1. Ti4Zn in I4/mmm, neutral Ti-on-Zn antisite, 25-atom cell: r²SCAN+D3(BJ) density of states within about 0.4 eV of the Fermi energy 1.232 states/eV per atom
2. hafnium tungsten molybdenum silicide HfWMo2Si8 in Cmmm: HLE17 density of states within about 0.4 eV of the Fermi energy 0.235 states/eV per atom
3. B2 AsU, Sn_As defect, substitution level 1/16: LDA density of states within about 0.4 eV of the Fermi energy 2.568 states/eV per atom, electron spin polarization in an energy window around E_F 64.70 %, net spin magnetic moment per cell 36.86 Bohr magnetons, largest atomic spin magnetic moment 1.970 Bohr magnetons
4. BiLa4Sb3 in I4/mmm, Te_Sb defect (site 2 of 2), substitution level 1/12: HSE06 density of states within about 0.4 eV of the Fermi energy 0.135 states/eV per atom
5. barium gold gallium germanide Ba2Au4GaGe3 in P-4m2, H_i^{0} defect, supercell of 30 atoms: SG4 (remark: doubtful: the average over energy may be far from the value at the Fermi level itself, and can even change the other way) density of states within about 0.4 eV of the Fermi energy 0.449 states/eV per atom
6. orthorhombic B2Ru, O_B defect, substitution level 1/16: optPBE-vdW density of states within about 0.4 eV of the Fermi energy 0.257 states/eV per atom
7. As2B3InP2 in Amm2: HSE06 (remark: doubtful: the average over energy may be far from the value at the Fermi level itself, and can even change the other way) density of states within about 0.4 eV of the Fermi energy 0.011 states/eV per atom
8. CGeSi7Sn3 in Cm: r2SCAN density of states within about 0.4 eV of the Fermi energy 0.102 states/eV per atom
9. Mo4Ni3 intermetallic in Cmmm, Ti_Mo defect (15-fold site), substitution level 1/16: r2SCAN density of states within about 0.4 eV of the Fermi energy 1.089 states/eV per atom
10. GeIr2Pt6Si7 in Pm: r2SCAN density of states within about 0.4 eV of the Fermi energy 0.199 states/eV per atom
11. Nb3V2Tl intermetallic in Cmmm: optB88-vdW density of states within about 0.4 eV of the Fermi energy 0.977 states/eV per atom
12. ScCo2In intermetallic in P4/mmm, Sc_In^{0} defect, supercell of 32 atoms: LDA density of states within about 0.4 eV of the Fermi energy 0.614 states/eV per atom